TaSnSi [P3212] | DFT-PBEsol | density of states N(E) averaged over approximately EF ± 0.2 eV 0.427 states/eV per atom
Ga2SeS, sheet, -0.5% biaxial strain in its plane | RPBE | CBM effective mass 0.20 m0
AgCuAl2Se4 [I-4] | DFT-PBEsol | C13 57.98 GPa | C33 86.23 GPa | C44 30.57 GPa | Poisson's ratio νH in the Hill approximation 0.346 | longitudinal wave velocity of the polycrystalline aggregate 4.457 km s⁻¹ | polycrystalline transverse sound velocity 2.163 km s⁻¹
GeSe, sheet, +1.5% biaxial strain in its plane | PET-OMAD-S (machine-learned potential) | strain energy 3.465 meV atom⁻¹ | mean normal membrane stress (tension positive) 0.880 N/m
ordered Ge0.5Si0.5O2 [F-43m], fixed SnSiO4 cell | DFT-PBEsol | computed electronic band gap 1.74 eV
ordered AlP0.5As0.5 [R3m], +0.75% uniaxial strain parallel to [11-20] | DFT-PBE | strain energy 0.422 meV atom⁻¹ | tension-positive uniaxial stress 0.843 GPa
MgS [P63mc] | optB86b-vdW | computed electronic band gap 3.36 eV
CdAs2 [I4122] | PW91 | volume 26.7 Å^3/atom